Compound & Space group & Method & Remark & Result \\
\hline
Mg3NbRh4 & Pmmm, #47 & DFT-r2SCAN & - & shortest Nb–Rh distance 2.58 Å; shortest Mg–Rh distance 2.63 Å \\
CePd2Al2 & P4/nmm, #129 & DFT-r2SCAN & - & shortest Pd–Al distance 2.49 Å; shortest Ce–Pd distance 3.32 Å \\
La2RuRh3As4 & P-4m2, #115 & DFT-r2SCAN & metallic, and in good metals electrons carry most of the heat & K/G 2.31; longitudinal sound velocity vL 5.11 km s⁻¹; transverse wave speed cT 2.68 km s⁻¹; mean sound velocity vm 3.00 km s⁻¹; Debye characteristic temperature 337 K; minimum phonon thermal conductivity 0.83 W/m·K \\
NiCu2Al6 & Immm & DFT-r2SCAN & - & enthalpy of formation -0.30 eV/atom \\